[DFT-PBEsol] tetragonal Y3Ru2In (P4/mmm): DOS within ~0.4 eV of E_F = 0.543 states/eV per atom
[DFT-r2SCAN] Ag3VTe4 (P-43m), Cd substituting for Ag, 1 in 12: a-axis lattice constant = 6.442 Å, average distance from the impurity site to the 4 nearest atoms = 2.788 Å, change in average atomic volume = 1.566 %
[DFT-HSE06] Li2AgAsSe2S2 (Fmm2) (remark: doubtful): CBM effective mass = 0.52 m_e
[DFT-PBEsol] monoclinic BaSrBiCl (Cm): cell volume per atom = 36.5 Å³/atom
[DFT-PBEsol] NiAs-type AlP (P63/mmc), Sn substituting for P, 1 in 18 (remark: doubtful): energy of substitution = 1.92 eV
[PET-OMAD-S (machine-learned potential)] orthorhombic SrMg4Ga2 (Cmmm) (remark: without LO-TO splitting): highest-frequency Γ mode without LO–TO splitting = 252 cm⁻¹
[DFT-r2SCAN] trigonal Mg2CdZnSe4 (P3m1), (11-20)-oriented surface, 10.4 Å thick film: ionization potential = 6.07 eV
[DFT-r2SCAN] tetragonal Sr4Ir4Ga2SiGe (I4mm): cell volume per atom = 23.3 Å³/atom